First-principles data

At the r2SCAN+rVV10 level, the fcc Ag(111)/rhombohedral NiCl2(0001) interface shows a shortest nearest-neighbour distance across the interface of 3.05 Å and an interface dipole Δ of -0.691 eV. According to r2SCAN+rVV10, the zircon-type ZrSiO4(100)/hexagonal MoSe2(0001) interface has a work of separation of 0.382 J/m^2, a shortest nearest-neighbour distance across the interface of 3.02 Å and an interface dipole Δ of 0.199 eV. At the r2SCAN+rVV10 level, the cubic ScPdSb(110)/tetragonal CuGaS2(110) interface shows a work of separation of 1.15 J/m^2, a shortest nearest-neighbour distance across the interface of 2.40 Å and an interface dipole Δ of -0.840 eV. According to r2SCAN+rVV10 with HSE06 band edges, orthorhombic InSbS3(001) on top of monoclinic Mg3P2O8(011) has a ΔEv (InSbS3 relative to Mg3P2O8) of 2.28 eV and a ΔEc (InSbS3 relative to Mg3P2O8) of -2.81 eV. According to r2SCAN+rVV10 with HSE06 band edges, γ′-Cu3Al(100) on a tetragonal BaAu2O4(110) substrate (remark: this method failed a lab check: a barrier's change between two metals on one substrate) has a Schottky barrier Φn of 1.01 eV and a Schottky barrier Φp of 1.99 eV. According to r2SCAN+rVV10, the bcc W(110)/cubic Fe(110) interface has a work of separation of 5.63 J/m^2, a shortest nearest-neighbour distance across the interface of 2.53 Å and a ΔΦ (W relative to Fe) of -0.285 eV. According to r2SCAN+rVV10, I41/amd ThSiO4(100) on R-3m Sb2Te2Se(0001) has a work of separation of 0.379 J/m^2, a shortest nearest-neighbour distance across the interface of 3.07 Å and an interface dipole Δ of 0.223 eV. At the a dielectric-dependent hybrid + SOC level, β-Ga2O3/β-Al1.25In0.25Ga0.5O3 on β-Al1.25In0.25Ga0.5O3(001) shows a ΔEc (β-Al1.25In0.25Ga0.5O3 relative to β-Ga2O3) of 0.650 eV, a calculated Eg(β-Ga2O3) of 5.15 eV and a calculated Eg(β-Al1.25In0.25Ga0.5O3) of 6.00 eV. At the r2SCAN+rVV10 level, Fm-3m HoAs(100) on P3121 Te(10-10), fit 2 shows a shortest nearest-neighbour distance across the interface of 3.03 Å and an interface dipole Δ of -0.392 eV. According to r2SCAN+rVV10, P6/mmm NbAu2(10-10) on Pm-3m LaAlO3(110), fit 2 has a shortest nearest-neighbour distance across the interface of 2.09 Å and an interface dipole Δ of 0.891 eV. According to r2SCAN meta-GGA, LaY2Au3 [P21/m] has a G-modulus of 20 GPa and an E-modulus of 55 GPa. According to r2SCAN+rVV10, the chalcopyrite BeSnAs2 (213) surface [I-42d] (remark: may be polar) has a surface formation energy of 1.10 J/m^2. At the r2SCAN+rVV10 level, the fcc Al(100)/cubic LaN(100) interface (remark: this method failed a lab check: work of separation) shows a work of separation of 1.53 J/m^2. According to r2SCAN+rVV10, P21/c MoO2(010) on P63/mmc Mg(0001) has a work of separation of 2.10 J/m^2, a shortest nearest-neighbour distance across the interface of 2.00 Å and a ΔΦ (MoO2 relative to Mg) of 2.32 eV. At the r2SCAN+rVV10 level, Im-3m Li(110) on Fd-3m NdMg2(100), fit 4 shows a work of separation of 1.36 J/m^2, a shortest nearest-neighbour distance across the interface of 2.91 Å and a ΔΦ (Li relative to NdMg2) of -0.244 eV. According to r2SCAN+rVV10 with HSE06 band edges, monoclinic Sr2B2O5(101) on top of trigonal BaSb2O6(10-11) has a ΔEv (Sr2B2O5 relative to BaSb2O6) of 1.09 eV and a ΔEc (Sr2B2O5 relative to BaSb2O6) of 2.39 eV.